Computed values

When tetragonal CoPt₂Zn in P4/mmm, #123 is calculated with DFT-r2SCAN, the μ_Co is 2.23 μB and the μ_Pt is 0.20 μB.
We ran DFT-r2SCAN on MgNi4Zn5 in P4/mmm (remark: elastically unstable) and found that its calculated density is 7.73 g/cm3.
We ran DFT-r2SCAN on orthorhombic Y₂Cu₃Zn₄ in Fmmm, #69 and found that its smallest copper–copper separation d_min is 2.53 Å, its minimum Cu–Zn interatomic distance is 2.58 Å and its minimum Y–Zn interatomic distance is 2.97 Å.
We ran DFT-r2SCAN on cubic YRhCu₄ in F4̄3m, #216 and found that its average net Bader charge per Y atom is 1.69 e, its average net Bader charge per Rh atom is -0.78 e and its average net Bader charge per Cu atom is -0.23 e.
When tetragonal Sc₄CoAl₃ in P4/mmm, #123 is calculated with DFT-r2SCAN, the shear modulus is 49.6 GPa, the modulus of elasticity in tension is 125 GPa, the Poisson's ratio is 0.26, the calculated density is 3.61 g/cm3, the bulk modulus −V(∂P/∂V) is 84.6 GPa and the universal anisotropy index A^U is 3.8.
When monoclinic Cs₂Sc₂USe₆ in C2/m, #12 is calculated with r2SCAN+rVV10, the minimum Sc–Se interatomic distance is 2.72 Å, the minimum U–Se interatomic distance is 2.82 Å and the minimum Cs–Se interatomic distance is 3.54 Å.
When trigonal CdAlIO₆ in P3̄1c, #163 is calculated with DFT-r2SCAN, the abs(C_Q) for O is 8.53 MHz and the max. NQR freq. (O) is 2.46 MHz.
When Sr5Ca2Bi5 in C2/m is calculated with r2SCAN+rVV10, the average net Bader charge per Sr atom is 1.38 e, the average net Bader charge per Ca atom is 1.39 e and the average net Bader charge per Bi atom is -1.94 e.
When La2CuAl2 in C2/m is calculated with DFT-r2SCAN, the real part of the dielectric function at 633 nm is -3.3 and the Im(ε) at 633 nm is 24.
We ran r2SCAN+U shifted to the HSE06 gap on TmVO3 in Pnma and found that its refractive index at 589 nm for light polarized along a is 2.22, its refractive index at 589 nm for light polarized along b is 2.16 and its n_c(589 nm) is 2.14.
When trigonal RbNaIrCl₆ in P312, #149 is calculated with r2SCAN+rVV10, the average net Bader charge per Rb atom is 0.89 e, the average net Bader charge per Na atom is 0.88 e, the average net Bader charge per Ir atom is 1.29 e and the average net Bader charge per Cl atom is -0.51 e.
We ran DFT-r2SCAN on orthorhombic Hf₅Ru₆Al in Immm, #71 and found that its average interband dielectric loss factor ε″ over the 800–2500 nm band is 18.